- CrSi₂ (I4/mmm), vanadium replacing chromium, substitution level 1/9: r2SCAN (remark: doubtful) DOS near EF (about ±0.4 eV) 0.196 states/eV per atom
- TaSi₂ (P3₁12), neutral tantalum vacancy (V_Ta), 27-atom host supercell: PBEsol DOS near EF (about ±0.4 eV) 0.291 states/eV per atom
- Sn₃GeO₈ (Cmmm), neutral oxygen vacancy (V_O) (site 2 of 3), 24-atom host supercell: PBEsol calculated width of the largest electronic gap close to EF 1.664 eV, calculated HOMO-LUMO gap 1.664 eV
- LiNbO₃ (C2/c), (001) surface plane, 14.7 Å thick film: WC (remark: doubtful: it includes the strain energy of another functional's geometry) E_surf 2.48 J m⁻²
- In₃Al₂As₂Sb₃ (Cm), neutral antisite antimony on the indium sublattice (Sb_In) (next to 1 As and 3 Sb), 30-atom host supercell: RPBE (remark: doubtful) total spin magnetic moment of the cell 0.182 μB, max. atomic spin moment ms 0.029 μB
- CaO (I4/mmm), neutral hydrogen at an interstitial site (Hᵢ), (001) biaxial strain ε = +3%, 32-atom cell, O-rich limit: MACE-MPA-0 (machine-learned potential) energy of formation 0.78 eV
- Bi₃FeNi₂S₈ (R3̄m): HSE06 (remark: doubtful) max. atomic spin moment ms 3.853 μB
- B₂AlAsSb₂ (P3m1), bismuth replacing antimony (Bi_Sb) (4-fold site), substitution level 1/8: PBEsol energy of substitution 0.78 eV
- In₃PAsSb (Pm): LAK calculated HOMO-LUMO gap 0.000 eV
- Sb2Se2Te (R3m), As substituting for Te, 1 in 7: LDA calculated width of the largest electronic gap close to EF 0.353 eV, calculated HOMO-LUMO gap 0.000 eV
- PtPdSi (P31m), neutral Pd vacancy, 27-atom cell: PBE mean outward relaxation of the nearest neighbours around the defect -0.015 angstrom, largest displacement magnitude among host-lattice atoms 0.122 angstrom
- InGaS₂, neutral gallium vacancy (V_Ga) in a sheet, 36-atom host supercell: PBEsol (remark: doubtful) vacuum work function 6.16 eV
- pyrite-type RuO₂: PBE DOS near EF (about ±0.4 eV) 0.491 states/eV per atom
- Nb₂CO (P6̄m2), (112̄0) surface plane, 9.0 Å thick film: LDA vacuum work function 3.96 eV
- Ti₂GeSi₃ (C222₁): PBEsol cell length a 8.270 angstrom, b-axis lattice constant 8.563 angstrom, cell length c 4.814 angstrom
- Hf2Zr3TiN6 (P3m1), neutral Hf vacancy (site 2 of 2), 48-atom cell: PBEsol DOS near EF (about ±0.4 eV) 0.306 states/eV per atom
- NaCl-type NaH, (001) surface plane, 12.0 Å thick film: HSE06@PBE valence band maximum below the vacuum level 4.90 eV
- Co₂ZrSi₂ (I4/mmm): PBEsol average volume per atom 13.2 Å³/atom
- Ni₂GeSi, slab cut parallel to the (010) plane, ~12 Å thick, indexed on the ordered crystal's axes, outermost Ge replaced by Ta: LDA DOS near EF (about ±0.2 eV) 0.624 states/eV per atom
- thenardite (Na2SO4) (Fddd), (010) surface, 11.9 Å film: LDA valence band maximum below the vacuum level 6.79 eV
- TiSiC2 (R3m), (11-20) surface, 6.4 Å film: PBE E_surf 1.91 J m⁻²
- RhCo (P6̄m2): revPBE (remark: doubtful: it includes the strain energy of another functional's geometry) ΔEf 0.03 eV per atom
- CdCl₂ (C2/m), magnesium replacing cadmium (Mg_Cd), substitution level 1/12: rev-vdW-DF2 cell length a 6.646 angstrom, b-axis lattice constant 3.837 angstrom, cell length c 6.215 angstrom, mean distance between the dopant and its 6 nearest neighbours 2.533 angstrom, relative variation of the volume per atom -0.833 %
- LiPt₇ (Fm3̄m), silver replacing platinum (Ag_Pt) (next to 2 Li and 10 Pt), substitution level 1/28: PET-OMat-S (machine-learned potential) energy of substitution 0.41 eV